r2SCAN gives substitutional Pt on the Cu site in wurtzite-stannite Cu2ZnGeS4 [Pmn21] (1 in 8) a unit-cell parameter a of 7.381 Å, a lattice constant b of 6.549 Å, a c lattice constant of 6.199 Å, a mean dopant–neighbour distance over the 4 closest atoms of 2.462 Å and a volumetric strain based on volume per atom of 1.053 %.

PBEsol gives substitutional Mn on the Li site in cation-ordered rocksalt Li3NbO4 (1 in 12) a substitutional energy of 3.28 eV.